Computed values

Crystal; Symmetry; Theory; Computed electronic band gap [eV]
orthorhombic N2SiZn; -; optB88-vdW; 3.6
trigonal HgMnS2; P3m1; DFT (PBEsol); 0.0